Simulation summary

Calculations on nitrogen in an interstitial position in monoclinic Ga2O3 with r2SCAN yield a Bader charge of the N atom (defect charge +3) of 0.52 e, a Bader charge of the N atom (defect charge +2) of 0.30 e, a Bader charge of the N atom (defect charge +1) of -0.20 e, a Bader charge of the N atom (defect charge 0) of -0.55 e and a Bader charge of the N atom (defect charge -1) of -0.98 e.

With r2SCAN, we obtain for nitrogen in an interstitial position in ferroelectric LiO3Ta a Bader charge of the N atom (defect charge +3) of 0.51 e, a Bader charge of the N atom (defect charge +2) of 0.22 e, a Bader charge of the N atom (defect charge 0) of -0.53 e, a Bader charge of the N atom (defect charge -1) of -0.86 e and a Bader charge of the N atom (defect charge -3) of -1.64 e.